Formula, Symmetry, System, Method, Remark, Result, expt.
anatase titanium dioxide, -, substitutional In on the Ti site, r²SCAN with HSE06 band edges, a charge may not be stable; the host's gap is unsure; the carriers probably lie mostly on the host's atoms; this method missed its lab check, (3+/2+) defect level above the top of the valence band 0.66 eV; (3+/2+) defect level below the bottom of the conduction band 2.97 eV; (2+/+) defect level above the top of the valence band 0.75 eV; (2+/+) defect level below the bottom of the conduction band 2.89 eV; (+/0) defect level above the top of the valence band 0.79 eV; (+/0) defect level below the bottom of the conduction band 2.85 eV, -
β-silicon carbide, -, "substitutional Al on the Si site, M_tot = 1 μ_B at q = 0, M_tot = 0 μ_B at q = -1", HSE, -, (0/-) defect level above the top of the valence band 0.19 eV; (0/-) defect level below the bottom of the conduction band 2.04 eV, "SiC (3C, F-43m): defect level above the valence band 254 meV, or 0.254 eV (for Al, acceptor, photoluminescence), defect level above the valence band 270 meV (for Al, 300 K, acceptor, shallowest reported)"
stibnite Sb2S3, Pnma, "vanadium (V, which isn't a vacancy) on Sb's site, on the 4c site with 5 S neighbours at a mean 2.70 Å", DD-RSH-CAM, less sure for a partly filled d or f shell; a charge may not be stable; this method missed its lab check, (-/3-) defect level above the top of the valence band 1.59 eV; (-/3-) defect level below the bottom of the conduction band 0.23 eV, -
rocksalt lead selenide, -, substitutional N on the Se site, r²SCAN+rVV10 with HSE06 band edges + a hydrogenic model with r²SCAN's band mass, "spin-orbit coupling matters here, and is left out; this method missed its lab check", (0/-) defect level above the top of the valence band 0.00 eV; (0/-) defect level below the bottom of the conduction band 0.72 eV, -
BiSbTe₃, No. 10, "substitutional W on the Bi site, ordered alloy", r²SCAN+rVV10 with HSE06 band edges, "an unsure finite-size correction; spin-orbit coupling matters here, and is left out; less sure for a partly filled d or f shell; a charge may not be stable; this method missed its lab check", (3+/0) defect level above the top of the valence band 0.06 eV; (3+/0) defect level below the bottom of the conduction band 0.54 eV, -
orthorhombic strontium bismuth tantalate, No. 36, interstitial Co, r²SCAN with HSE06 band edges, a lower state may be missing; less sure for a partly filled d or f shell; a charge may not be stable; the host's gap is unsure, (+/-) defect level above the top of the valence band 3.74 eV; (+/-) defect level below the bottom of the conduction band 0.02 eV, -
wurtzite AlN, P63mc, "Ga on Al's site next to Si on Al's site, in its lowest form at each charge", DD-r²SCAN, its two charges lie on unlike sites or axes; not checked against measurements, (+/-) defect level above the top of the valence band 6.08 eV; ∂(ε(+1/-1) − E_VBM)/∂P 24 meV/GPa; d[EC − ε(+1/-1)]/dP 20 meV/GPa, -
alpha-quartz silica, No. 154, "defect pair of substitutional N on the O site and interstitial Li, global-minimum configuration found for each charge state", r²SCAN, not checked against measurements, (+/0) defect level above the top of the valence band 1.52 eV; ∂(ε(+1/0) − E_VBM)/∂P 22 meV/GPa; d[EC − ε(+1/0)]/dP 71 meV/GPa, -
zincblende boron nitride, -, interstitial Au, G0W0 from r²SCAN + r²SCAN relaxation energies, "a lower state may be missing; not converged with the cell's size; spin-orbit coupling matters here, and is left out; less sure for a partly filled d or f shell; an unsure finite-size correction; the host's gap may be too narrow; the guest may have taken a host atom's site; not checked against measurements", (2+/+) defect level above the top of the valence band 1.28 eV, -
ordered In₀.₅Al₀.₅P, No. 115, substitutional Ru on the Al site, G0W0 from r²SCAN + r²SCAN relaxation energies, less sure for a partly filled d or f shell; not converged with the cell's size; not checked against measurements, (+/0) defect level above the top of the valence band 0.96 eV, -
ordered Mg₀.₅Zn₀.₅O, No. 26, "substitutional Ir on the Mg site, ordered alloy", G0W0 from r²SCAN + r²SCAN relaxation energies, "spin-orbit coupling matters here, and is left out; less sure for a partly filled d or f shell; an unsure finite-size correction; the host's gap may be too narrow; not converged with the cell's size; not checked against measurements", (3+/2+) defect level above the top of the valence band 1.25 eV, -
ordered Ga₀.₁₂₅Al₀.₈₇₅N, No. 8, "substitutional Ir on the Ga site, ordered alloy", r²SCAN with HSE06 band edges, "spin-orbit coupling matters here, and is left out; less sure for a partly filled d or f shell; the host's gap may be too narrow", (2+/+) defect level above the top of the valence band 1.65 eV; (2+/+) defect level below the bottom of the conduction band 3.58 eV; (+/0) defect level above the top of the valence band 2.37 eV; (+/0) defect level below the bottom of the conduction band 2.86 eV; (0/-) defect level above the top of the valence band 3.20 eV; (0/-) defect level below the bottom of the conduction band 2.02 eV, -
tetragonal PbTiO3, P4mm, "P on O's site, on the 2c site with 2 Ti neighbours at a mean 1.97 Å", HSE, an unsure finite-size correction; the host's gap is unsure; not checked against measurements, (7+/5+) defect level above the top of the valence band 1.59 eV; (7+/5+) defect level below the bottom of the conduction band 1.53 eV, -
ferroelectric lithium tantalate, No. 161, substitutional Cu on the Ta site, G0W0 from r²SCAN + r²SCAN relaxation energies, less sure for a partly filled d or f shell; the host's gap is unsure; a doubtful quasiparticle; not converged with the cell's size; not checked against measurements, (3-/4-) defect level above the top of the valence band 5.21 eV, -
diamond (carbon), -, "native C interstitial, μ_tot(q = -1) = 1 μB, μ_tot(q = -2) = 0 μB, q = -2 in a metastable atomic configuration", HSE, one charge would lose its carrier to a band, (-/2-) defect level above the top of the valence band 5.39 eV; (-/2-) defect level below the bottom of the conduction band -0.10 eV, -
silicon carbodiimide nitride, No. 41, substitutional Al on the C site, HSE, the carriers may be the host's own; the host's gap may be too narrow; not checked against measurements, (0/-) defect level above the top of the valence band 2.15 eV; (0/-) defect level below the bottom of the conduction band 3.63 eV, -